| crystal | system | theory | remark | result |
|---|---|---|---|---|
| C on N's site with added H near the interface of Si3N4 on the polar faces of GaN | at a depth of 6.0 Å in GaN, measured from interface 2 between its N face (000-1) and Si3N4 | HSE06 | one site in one model | net spin magnetic moment in charge state 0 0.00 Bohr magnetons |
| one P atom on free-standing monolayer h-BN with a single-ring six-atom nanopore | as landed | rev-vdW-DF2 on r²SCAN+rVV10 geometries | - | M_tot (spin) 1 Bohr magnetons |
| interstitial Si near the interface of Si4O5N2 on Si(001) | 0.3 Å into amorphous Si4O5N2 from interface 1, bonded to 1 N + 3 Si at charge +2 and to 1 O + 2 Si at charge -2 | HSE06 | one site in one model; the defect moves or rebonds away from this site | net spin magnetic moment in charge state +2 0.00 Bohr magnetons; nearest-neighbour distance of the Si atom (Si–N), q = +2 1.778 Å; intrinsic atomic orbital charge, Si atom, q = +2 0.39 e |
| S on N's site with added H near the interface of Al2O3 on GaN(0001) | at a depth of 4.1 Å in GaN, measured from interface 1 between its Ga face (0001) and Al2O3 | HSE06 | one site in one model; its depth differs with its charge | net spin magnetic moment in charge state +2 0.00 Bohr magnetons |
| substitutional nitrogen (N_O) near the interface in an amorphous HfO2-on-In3GaZn2O8 stack, both layers amorphous | mixed Ga/In/Zn coordination (1/2/1), 6.4 Å inside a-In3GaZn2O8 from interface 1 | HSE06 | one site in one model | net spin magnetic moment in charge state -1 0.00 Bohr magnetons; nearest-neighbour distance of the N atom (N–Ga), q = -1 1.834 Å; intrinsic atomic orbital charge, N atom, q = -1 -1.11 e |
| (C_O + H) near the a-SiO2/a-InGaZnO4 interface (model 2) | 6.6 Å deep in a-InGaZnO4, measured from interface 1 | HSE06 | one site in one model | net spin magnetic moment in charge state -1 0.00 Bohr magnetons |
| As dangling bond (backed by two Ga and one As) with S in place of the As near the interface of Al2O3 on As-terminated GaAs(001) | 1.2 Å inside GaAs from interface 2, where its bottom As-terminated (001) surface meets Al2O3 | HSE06 | one site in one model | net spin magnetic moment in charge state -2 0.00 Bohr magnetons; nearest-neighbour distance of the S atom (S–Ga), q = -2 2.298 Å; intrinsic atomic orbital charge, S atom, q = -2 -0.34 e |
| nitrogen-vacancy–hydrogen complex near the interface of Si3N4-capped polar Al0.25Ga0.75N | interface 1: metal-face Al0.25Ga0.75N(0001)/Si3N4, 1.4 Å into Al0.25Ga0.75N | HSE06 | one site in one model; the passivant doesn't stay bonded at the defect; its depth differs with its charge | net spin magnetic moment in charge state +3 1 Bohr magnetons; nearest-neighbour distance of the H atom (H–N), q = +3 1.026 Å; intrinsic atomic orbital charge, H atom, q = +3 0.32 e; Hirshfeld spin population of the most spin-polarized atom, Ga, charge state +3 0.17 Bohr magnetons |
| interstitial oxygen near the interface between amorphous HfO2 and the underlying amorphous SiO2 | 5.0 Å into amorphous SiO2 from interface 1, bonded to 1 O + 1 Si at charge 0 and to 2 Si at charge -2 | HSE06 | one site in one model | net spin magnetic moment in charge state 0 0.00 Bohr magnetons; nearest-neighbor distance of the O atom, to O, charge state 0 1.447 Å; intrinsic atomic orbital charge, O atom, q = 0 -0.49 e |
| interstitial O atom close to the interface of a-Al2O3 with bixbyite-type In2O3(001) | inside the amorphous Al2O3 film, 0.4 Å off interface 2, +2 state bonded to 2 aluminum and 1 indium, -2 state bonded to 4 aluminum | HSE06 | one site in one model; the defect moves or rebonds away from this site | net spin magnetic moment in charge state 0 0.00 Bohr magnetons; nearest-neighbour distance of the O atom (O–Al), q = 0 1.721 Å; intrinsic atomic orbital charge, O atom, q = 0 -0.90 e |
| (V_O + H) near the interface of amorphous SiO2 with overlying orthorhombic Hf0.5Zr0.5O2(100) | 5.7 Å deep in a-SiO2, measured from interface 1 | HSE06 | one site in one model | net spin magnetic moment in charge state 0 1 Bohr magnetons; nearest-neighbour distance of the H atom (H–Si), q = 0 1.468 Å; intrinsic atomic orbital charge, H atom, q = 0 -0.18 e; Hirshfeld spin population of the most spin-polarized atom, Si, charge state 0 0.68 Bohr magnetons |
| oxygen vacancy with 2 adjacent Hf replaced by 2 Al near the interface between amorphous HfO2 and amorphous InGaZnO4 | 0.0 Å deep in a-HfO2, measured from interface 1 | HSE06 | one site in one model; the defect moves or rebonds away from this site | net spin magnetic moment in charge state +2 0.00 Bohr magnetons |
| gallium vacancy near the heterointerface of pseudomorphic Al0.25Ga0.75N grown on GaN(0001) | in GaN, 1.6 Å from interface 2 (GaN (000-1), N face, against Al0.25Ga0.75N), 4 N neighbours | HSE06 | one site in one model; the defect moves or rebonds away from this site | net spin magnetic moment in charge state +3 0.00 Bohr magnetons; shortest distance between N atoms on opposite sides of the vacancy, charge state +3 1.26 Å |
| N on O's site near the interface of amorphous HfO2 on amorphous InGaZn4O7 | 5.5 Å into the amorphous HfO2 from interface 2, at a site bonded to 4 Hf | HSE06 | one site in one model | net spin magnetic moment in charge state 0 1 Bohr magnetons; nearest-neighbour distance of the N atom (N–Hf), q = 0 2.120 Å; intrinsic atomic orbital charge, N atom, q = 0 -0.68 e; Hirshfeld spin population of the most spin-polarized atom, N, charge state 0 0.64 Bohr magnetons |
| an O vacancy near the interface of HfO2/SiO2 on Si(001) | 2.8 Å into the amorphous HfO2 from interface 3, the second interface of SiO2 with HfO2, at a site bonded to 4 Hf | HSE06 | one site in one model | net spin magnetic moment in charge state +1 1 Bohr magnetons; shortest distance between Hf atoms on opposite sides of the vacancy, charge state +1 3.34 Å; Hirshfeld spin population of the most spin-polarized atom, Hf, charge state +1 0.27 Bohr magnetons |
| Si vacancy with N in place of C beside it near the interface of SiO2 on the polar faces of 4H-SiC | distance from interface 1 3.2 Å, within 4H-SiC, (0001) Si-face in contact with SiO2 | HSE06 | one site in one model; a broken-symmetry spin state | net spin magnetic moment in charge state 0 1 Bohr magnetons; Hirshfeld spin population of the most spin-polarized atom, C, charge state 0 0.63 Bohr magnetons |
| O vacancy with added H and F near the interface of GeO2 on Ge(001) | 0.4 Å deep in a-GeO2, measured from interface 1 | HSE06 | one site in one model | net spin magnetic moment in charge state 0 0.00 Bohr magnetons |
| a Ga vacancy near the interface of pseudomorphic Al0.5Ga0.5N on GaN(0001) | 6.2 Å into the GaN from interface 1, the Ga face, (0001), of GaN against Al0.5Ga0.5N, at a site bonded to 4 N | HSE06 | one site in one model | net spin magnetic moment in charge state -3 0.00 Bohr magnetons; shortest distance between N atoms on opposite sides of the vacancy, charge state -3 3.49 Å |
| interstitial O near the interface of Al2O3 on cation-terminated In0.5Ga0.5As(001) | 0.7 Å into the In0.5Ga0.5As from interface 2, the lower cation-terminated (001) face of In0.5Ga0.5As against Al2O3, bonded to 1 Al + 1 Ga + 1 In at charge 0, bonded to 1 Al + 1 Ga at charge -2 | HSE06 | one site in one model; the defect moves or rebonds away from this site | net spin magnetic moment in charge state -2 0.00 Bohr magnetons; nearest-neighbour distance of the O atom (O–Al), q = -2 1.711 Å; intrinsic atomic orbital charge, O atom, q = -2 -0.87 e |
| one hydrogen atom on suspended monolayer 1H-MoS2 with a single top-side sulfur vacancy | at the transition state for permeation | RPBE-D3(0) on r²SCAN+rVV10 geometries | - | M_tot (spin) 1 Bohr magnetons |
| interstitial oxygen near the interface between amorphous HfO2 and monolayer MoS2 | 0.0 Å into the monolayer MoS2 from interface 2, bonded to 1 Hf + 1 S at charge 0, bonded to 1 Hf + 1 S at charge -2 | HSE06+D3(BJ) | one site in one model | net spin magnetic moment in charge state 0 0.00 Bohr magnetons; nearest-neighbour distance of the O atom (O–S), q = 0 1.505 Å; intrinsic atomic orbital charge, O atom, q = 0 -0.83 e |
| interstitial oxygen near the interface between amorphous Al2O3 and the underlying amorphous InGa3Zn2O8 | a-InGa3Zn2O8, 0.8 Å from interface 1, bonding 1 O + 1 Zn (charge +1) / 1 Al + 1 Ga + 1 Zn (charge -2) | HSE06 | one site in one model | net spin magnetic moment in charge state 0 0.00 Bohr magnetons; nearest-neighbor distance of the O atom, to O, charge state 0 1.435 Å; intrinsic atomic orbital charge, O atom, q = 0 -0.51 e |
| a Si vacancy with added 3 H near the interface of pseudomorphic Si0.75Ge0.25 on Si(001) | 3.4 Å into the Si0.75Ge0.25 from interface 1 | HSE06 | one site in one model | net spin magnetic moment in charge state 0 1 Bohr magnetons; Hirshfeld spin population of the most spin-polarized atom, Si, charge state 0 0.49 Bohr magnetons |
| an As vacancy near the interface of pseudomorphic In0.5Al0.5As on In0.5Ga0.5As(001) | 6.6 Å into the In0.5Ga0.5As from interface 1, at a site bonded to 2 Ga + 2 In | HSE06 | one site in one model; the defect moves or rebonds away from this site | net spin magnetic moment in charge state -3 0.00 Bohr magnetons; shortest Ga-In distance across the vacancy in charge state -3 2.66 Å |